1. an N vacancy with added H near the interface of Al2O3 on Al0.25Ga0.75N(0001), 1.5 Å into the Al0.25Ga0.75N from interface 1, the Ga face, (0001), of Al0.25Ga0.75N against Al2O3: TASK (remark: one site in one model; a metastable level in HSE06; includes a wider rearrangement of the stack; the same calculation in HSE06 missed its lab check) transition level above valence band of Al0.25Ga0.75N (+1/0) 1.49 eV
2. a Ga vacancy near the interface of SiO2 on the polar faces of Al0.25Ga0.75N, 5.8 Å into the Al0.25Ga0.75N from interface 1, the metal face, (0001), of Al0.25Ga0.75N against SiO2, at a site bonded to 4 N: r²SCAN (remark: one site in one model; a metastable level in HSE06; the defect moves or rebonds away from this site; includes a wider rearrangement of the stack; not converged with the cell's size; an unsure charge correction; the same calculation in HSE06 missed its lab check) transition level above valence band of Al0.25Ga0.75N (+3/+2) 0.72 eV